crystal; symmetry; case; functional; relative change in the (0001) interplanar spacing [%]
Hg3 O6 S1; P3_121; +2.4% (0001) biaxial strain; r2SCAN+D3(BJ); -2.946
Cu6ZnGe (copper zinc germanide); P-6m2; -0.8% (0001) biaxial strain; DFT-PBEsol; 0.567